Computed values

[DD-RSH-CAM] YAl₃N₄ in Cm, tungsten interstitial defect, atomically ordered alloy (remark: this charge state isn't settled): distance from the W atom to its nearest neighbour, N (charge +4) = 1.86 Å, distance from the W atom to its nearest neighbour, N (charge 0) = 1.81 Å, distance from the W atom to its nearest neighbour, N (charge -1) = 1.86 Å
[r²SCAN] GaAl7N8 in Cm, interstitial W, an ordered alloy: distance from the W atom to its nearest neighbour, N (charge +5) = 1.84 Å, distance from the W atom to its nearest neighbour, N (charge +4) = 2.00 Å, distance from the W atom to its nearest neighbour, N (charge +1) = 2.21 Å, distance from the W atom to its nearest neighbour, N (charge 0) = 2.21 Å, distance from the W atom to its nearest neighbour, N (charge -1) = 2.26 Å, distance from the W atom to its nearest neighbour, N (charge -2) = 2.26 Å